DFT results

Task: estimate the r²SCAN+rVV10 shifted to the HSE06 gap result for cubic Cs$_3$NbPo$_4$ in I-43m, #217.
Answer: α at 589 nm (direct transitions only) 9.8 per μm and ideal solar cell efficiency η (thickness L = 0.5 μm, direct absorption) 28.8 %

Q: What does r²SCAN+rVV10 shifted to the HSE06 gap give for cubic Sr$_6$Si$_2$NCl in Fm-3m, #225?
A: The α at 589 nm (direct transitions only) is 35 per μm and the ideal solar cell efficiency η (thickness L = 0.5 μm, direct absorption) is 13.2 %.

Q: What does r²SCAN shifted to the HSE06 gap give for CsHg4I in F-43m?
A: The α at 589 nm (direct transitions only) is 9.8 per μm and the ideal solar cell efficiency η (thickness L = 0.5 μm, direct absorption) is 21.8 %.

Task: estimate the r²SCAN shifted to the HSE06 gap with spin–orbit coupling result for cubic Mg$_3$ZnPo$_4$ in P-43m, #215.
Answer: α at 589 nm (direct transitions only) 8.4 per μm and ideal solar cell efficiency η (thickness L = 0.5 μm, direct absorption) 22.4 %

Q: What does r²SCAN shifted to the HSE06 gap give for cubic TaIrSi in F-43m, #216?
A: The α at 589 nm (direct transitions only) is 0.00 per μm and the ideal solar cell efficiency η (thickness L = 0.5 μm, direct absorption) is 10.0 %.

Q: What does r²SCAN shifted to the HSE06 gap with spin–orbit coupling give for cubic Cs$_2$HgPo in Fm-3m, #225?
A: The α at 589 nm (direct transitions only) is 43 per μm and the ideal solar cell efficiency η (thickness L = 0.5 μm, direct absorption) is 23.2 %.

Q: What does r²SCAN shifted to the HSE06 gap give for half-Heusler HoPtSb?
A: The α at 589 nm (direct transitions only) is 25 per μm and the ideal solar cell efficiency η (thickness L = 0.5 μm, direct absorption) is 23.0 %.

Task: estimate the r²SCAN shifted to the HSE06 gap result for AlAs.
Answer: α at 589 nm (direct transitions only) 0.00 per μm and ideal solar cell efficiency η (thickness L = 0.5 μm, direct absorption) 3.6 %

Q: What does r²SCAN shifted to the HSE06 gap give for Sc3Au3Sb4 in I-43d?
A: The α at 589 nm (direct transitions only) is 72 per μm and the ideal solar cell efficiency η (thickness L = 0.5 μm, direct absorption) is 21.0 %.

Task: estimate the r²SCAN+U shifted to the HSE06 gap result for cubic CaFe$_3$Ti$_4$O$_{12}$ in Im-3, #204.
Answer: α at 589 nm (direct transitions only) 0.0064 per μm and ideal solar cell efficiency η (thickness L = 0.5 μm, direct absorption) 13.7 %

Q: What does r²SCAN shifted to the HSE06 gap give for cubic Ra$_2$ZnPuO$_6$ in Fm-3m, #225?
A: The α at 589 nm (direct transitions only) is 0.00 per μm and the ideal solar cell efficiency η (thickness L = 0.5 μm, direct absorption) is 5.9 %.

Q: What does r²SCAN+rVV10 shifted to the HSE06 gap give for cubic Rb3Bi in Fm-3m?
A: The α at 589 nm (direct transitions only) is 17 per μm and the ideal solar cell efficiency η (thickness L = 0.5 μm, direct absorption) is 18.0 %.

Task: estimate the r²SCAN shifted to the HSE06 gap result for LiScPdSn in F-43m.
Answer: α at 589 nm (direct transitions only) 31 per μm and ideal solar cell efficiency η (thickness L = 0.5 μm, direct absorption) 12.2 %

Q: What does r²SCAN shifted to the HSE06 gap give for spinel-type HgAl$_2$Se$_4$?
A: The α at 589 nm (direct transitions only) is 5.3 per μm and the ideal solar cell efficiency η (thickness L = 0.5 μm, direct absorption) is 30.7 %.

Task: estimate the r²SCAN shifted to the HSE06 gap result for ThPtSn in F-43m.
Answer: α at 589 nm (direct transitions only) 95 per μm and ideal solar cell efficiency η (thickness L = 0.5 μm, direct absorption) 25.0 %

Q: What does r²SCAN shifted to the HSE06 gap give for cubic Hf$_3$Pt$_3$As$_4$ in I-43d, #220?
A: The α at 589 nm (direct transitions only) is 46 per μm and the ideal solar cell efficiency η (thickness L = 0.5 μm, direct absorption) is 22.3 %.

Q: What does r²SCAN shifted to the HSE06 gap give for cubic AcUN$_3$ in Pm-3m, #221?
A: The α at 589 nm (direct transitions only) is 0.00 per μm and the ideal solar cell efficiency η (thickness L = 0.5 μm, direct absorption) is 13.8 %.

Q: What does r²SCAN shifted to the HSE06 gap give for pyrochlore Lu$_2$Ru$_2$O$_7$?
A: The α at 589 nm (direct transitions only) is 9.2 per μm and the ideal solar cell efficiency η (thickness L = 0.5 μm, direct absorption) is 21.2 %.

Q: What does r²SCAN shifted to the HSE06 gap give for cubic MoO$_3$?
A: The α at 589 nm (direct transitions only) is 36 per μm and the ideal solar cell efficiency η (thickness L = 0.5 μm, direct absorption) is 7.6 %.

Task: estimate the r²SCAN shifted to the HSE06 gap result for HfFeRuSi in F-43m.
Answer: α at 589 nm (direct transitions only) 12 per μm and ideal solar cell efficiency η (thickness L = 0.5 μm, direct absorption) 29.5 %

Task: estimate the r²SCAN shifted to the HSE06 gap result for ullmannite-type IrSbSe.
Answer: α at 589 nm (direct transitions only) 2.6 per μm and ideal solar cell efficiency η (thickness L = 0.5 μm, direct absorption) 19.3 %

Task: estimate the r²SCAN shifted to the HSE06 gap result for cubic K$_4$HgNp$_3$O$_{12}$ in Im-3m, #229.
Answer: α at 589 nm (direct transitions only) 0.00 per μm and ideal solar cell efficiency η (thickness L = 0.5 μm, direct absorption) 2.2 %

Task: estimate the r²SCAN+rVV10 shifted to the HSE06 gap result for MgTe in Fm-3m.
Answer: α at 589 nm (direct transitions only) 0.00 per μm and ideal solar cell efficiency η (thickness L = 0.5 μm, direct absorption) 0.9 %

Q: What does r²SCAN shifted to the HSE06 gap give for cubic Ca$_3$LaP$_3$ in P2$_1$3, #198?
A: The α at 589 nm (direct transitions only) is 5.9 per μm and the ideal solar cell efficiency η (thickness L = 0.5 μm, direct absorption) is 24.4 %.

Q: What does r²SCAN shifted to the HSE06 gap give for half-Heusler TiPdSn in F-43m, #216?
A: The α at 589 nm (direct transitions only) is 70 per μm and the ideal solar cell efficiency η (thickness L = 0.5 μm, direct absorption) is 9.5 %.

Q: What does r²SCAN+rVV10 shifted to the HSE06 gap give for cubic AgI in F-43m, #216?
A: The α at 589 nm (direct transitions only) is 0.00 per μm and the ideal solar cell efficiency η (thickness L = 0.5 μm, direct absorption) is 11.9 %.

Q: What does r²SCAN shifted to the HSE06 gap give for cubic LiBa$_2$AgH$_6$ in Fm-3m, #225?
A: The α at 589 nm (direct transitions only) is 1.2 per μm and the ideal solar cell efficiency η (thickness L = 0.5 μm, direct absorption) is 19.8 %.

Task: estimate the r²SCAN shifted to the HSE06 gap result for cubic Pb$_2$Pm$_2$O$_7$ in Fd-3m, #227.
Answer: α at 589 nm (direct transitions only) 0.00 per μm and ideal solar cell efficiency η (thickness L = 0.5 μm, direct absorption) 4.1 %

Task: estimate the r²SCAN+rVV10 shifted to the HSE06 gap result for cubic Rb$_4$PaU$_3$S$_{12}$ in Im-3m, #229.
Answer: α at 589 nm (direct transitions only) 27 per μm and ideal solar cell efficiency η (thickness L = 0.5 μm, direct absorption) 30.0 %

Task: estimate the r²SCAN shifted to the HSE06 gap result for cubic CuSc$_5$S$_8$ in F-43m, #216.
Answer: α at 589 nm (direct transitions only) 0.058 per μm and ideal solar cell efficiency η (thickness L = 0.5 μm, direct absorption) 18.2 %

Task: estimate the r²SCAN shifted to the HSE06 gap result for cubic GeV$_4$Te$_4$S$_4$ in F-43m, #216.
Answer: α at 589 nm (direct transitions only) 36 per μm and ideal solar cell efficiency η (thickness L = 0.5 μm, direct absorption) 3.8 %

Q: What does r²SCAN+rVV10 shifted to the HSE06 gap give for double perovskite Cs$_2$CuSbBr$_6$?
A: The α at 589 nm (direct transitions only) is 0.00 per μm and the ideal solar cell efficiency η (thickness L = 0.5 μm, direct absorption) is 5.5 %.